{"formula": "copper cadmium germanium sulfide", "sg": "Ama2", "xc": "PBEsol+D3(BJ)", "electronic DOS in a window of about ±0.4 eV centered on the Fermi energy [states/eV per atom]": 0.388}
{"formula": "intermetallic TaNiPt", "sg": "C2/m", "case": "at 6 GPa", "xc": "PBEsol", "electronic DOS in a window of about ±0.4 eV centered on the Fermi energy [states/eV per atom]": 0.518}
{"formula": "tungsten titanium niobium oxide (WTiNb2O8)", "sg": "Cm", "xc": "TM", "electronic DOS in a window of about ±0.4 eV centered on the Fermi energy [states/eV per atom]": 0.232}
{"formula": "Sn2V2STe7", "sg": "P3m1", "xc": "v2-sregTM", "electronic DOS in a window of about ±0.4 eV centered on the Fermi energy [states/eV per atom]": 0.557, "spin polarisation near the Fermi level [%]": 11.43, "largest atomic spin magnetic moment [μB]": 1.174}
{"formula": "Ni7PdIn4", "sg": "P-6m2", "xc": "r²SCAN", "electronic DOS in a window of about ±0.4 eV centered on the Fermi energy [states/eV per atom]": 0.784}
{"formula": "intermetallic V2CrIr9", "sg": "P4/mmm", "xc": "HSE06", "electronic DOS in a window of about ±0.4 eV centered on the Fermi energy [states/eV per atom]": 0.470, "spin polarisation near the Fermi level [%]": 35.72, "largest atomic spin magnetic moment [μB]": 2.965}
{"formula": "manganese iron boride (MnFe3B4)", "sg": "Cm", "xc": "r²SCAN", "electronic DOS in a window of about ±0.4 eV centered on the Fermi energy [states/eV per atom]": 0.423, "spin polarisation near the Fermi level [%]": -34.33, "largest atomic spin magnetic moment [μB]": 2.427, "energy per atom referenced to the Pmm2 atomic arrangement [meV/atom]": -1.745}
{"formula": "La3Hg3Bi4", "sg": "I-43d", "xc": "EV93", "electronic DOS in a window of about ±0.4 eV centered on the Fermi energy [states/eV per atom]": 0.608}